Calculated properties

Task: estimate the PBEsol result for a bismuth dopant on a tellurium site in Cu₂ZnSiS₂Te₂ [Fmm2, no. 42] (1-in-8 replacement).
Answer: substitution energy 1.16 eV

Task: estimate the r2SCAN result for the (110) surface of Sn₃Te [P4/mmm, no. 123] (6.1 Å thick).
Answer: surface energy 0.28 J/m2

Q: What does r2SCAN give for a neutral Rb vacancy (14-fold site) in Rb5NaO2Te [P4/mmm] (36-atom cell, from the pure elements)?
A: The formation energy is 2.17 eV.

Q: What does HSE06 give for a film with its surfaces parallel to the (11-20) planes of Y₄C₂Te (approximately 7 Å thick, indexed in the ordered unit cell, with Se on the outermost Te sites)?
A: The calculated band gap is 0.00 eV.

Task: estimate the HSE06 result for a neutral gallium-on-cobalt antisite in Co₃Ga₃Ge [R-3m, no. 166] (28-atom cell, chemical potentials of the pure elements) (remark: doubtful: it includes the strain energy of another functional's geometry).
Answer: formation energy 1.79 eV

Q: What does HSE06 give for the (001) surface of GdBiO₄ [P2₁/c, no. 14] (11.6 Å thick)?
A: The electron affinity is 5.12 eV.

Task: estimate the PBEsol result for the (110) surface of TaRuFeAl [F-43m, no. 216] (4.2 Å thick) (remark: doubtful).
Answer: surface energy 2.77 J/m2

Task: estimate the B3PW91 result for an arsenic dopant on a selenium site (next to 2 Pt and 1 Zr) in HfZr₂PtSe₈ [P2/m, no. 10] (1-in-16 replacement) (remark: doubtful: a hybrid seldom loses a moment, so this one has probably kept a false state from its start).
Answer: calculated widest gap near the Fermi level 0.724 eV, calculated gap between filled and empty levels 0.000 eV, net spin moment of the cell 0.000 μB and largest spin moment on one atom 0.000 μB

Q: What does r²SCAN+SOC give for Y₂Pt₂Bi [P4/mbm, no. 127] (remark: doubtful: it includes the strain energy of another functional's geometry)?
A: The formation energy is -1.12 eV/atom.

Q: What does r²SCAN+rVV10 give for the (100) surface of Fe₈Zn [I4/mmm, no. 139] (8.4 Å thick)?
A: The net magnetic moment is 2.52 μB/atom.

Task: estimate the r2SCAN result for ScMnRuSi₂ [I-4m2, no. 119].
Answer: bulk modulus 153 GPa

Q: What does r²SCAN+rVV10 give for a neutral sulfur-site vacancy (next to 1 Cr and 2 In) in a sheet of InCrS₃ (20-atom cell, chemical potentials of the pure elements)?
A: The formation energy is 1.94 eV.

Q: What does r2SCAN give for the (110) surface of Heusler GdPd₂In (7.1 Å thick) (remark: doubtful: it includes the strain energy of another functional's geometry)?
A: The surface energy is 0.99 J/m2.

Q: What does BLYP give for a bismuth dopant on a cadmium site (next to 2 S and 2 Se) in ordered CdS₀.₇₅Se₀.₂₅ [P-4m2, no. 115] (1-in-16 replacement) (remark: doubtful: it includes the strain energy of another functional's geometry)?
A: The substitution energy is 2.01 eV.

Q: What does HSE06 give for the (100) surface of ordered Cd₀.₅Zn₀.₅Se [Pmn2₁, no. 31] (8.2 Å thick)?
A: The mean distance to the nearest neighbour is 2.465 Å, the distance between the film's outermost nuclei is 6.855 Å and the shortest distance between two atoms is 2.386 Å.

Task: estimate the SevenNet-l3i5 (machine-learned potential) result for Cs₃F₂Cl [P-3m1, no. 164].
Answer: shear modulus (Hill average) 7.02 GPa, Young's modulus (Hill average) 17.96 GPa, elastic constant C11 20.51 GPa, elastic constant C12 9.30 GPa, elastic constant C13 9.57 GPa and elastic constant C33 24.75 GPa

Q: What does r²SCAN+D3(BJ)-ATM give for Ru2O5 [C2/m]?
A: The density of states within about 0.4 eV of the Fermi level is 0.447 states/eV per atom.

Q: What does PBEsol give for a film with its surfaces parallel to the (0001) planes of Pt₂Cu (~13 Å thick)?
A: The lattice constant a is 2.710 Å, the mean distance to the nearest neighbour is 2.619 Å and the height between the outermost atoms is 10.78 Å.

Q: What does HSE06 give for a neutral Ta-on-Nb antisite (site 1 of 2) in Ta4Nb2C3 [P3m1] (36-atom cell)?
A: The density of states within about 0.4 eV of the Fermi level is 0.221 states/eV per atom.

Q: What does r2SCAN give for the (001) surface of LaSbO₄ (lanthanum orthoantimonate) [I4₁/a, no. 88] (5.8 Å thick)?
A: The ionization energy is 7.26 eV.

Q: What does vdW-DF give for Hf substituting for Zr (7-fold site) in Zr5Sb4 [P63/mcm] (10% Hf)?
A: The density of states within about 0.4 eV of the Fermi level is 0.601 states/eV per atom.

Task: estimate the r2SCAN result for Se substituting for As (site 2 of 4) in Ga8P3As4Sb [Pm] (1 in 8) (remark: doubtful).
Answer: substitution energy 0.50 eV

Task: estimate the BEEF-vdW result for N substituting for S in Zr2PS2 [R-3m] (1 in 14) (remark: doubtful: it includes the strain energy of another functional's geometry).
Answer: substitution energy 0.84 eV

Task: estimate the PBEsol result for the (10-10) surface of Sc₄RhPd₂Ga [R-3m, no. 166] (6.7 Å thick).
Answer: surface energy 1.62 J/m2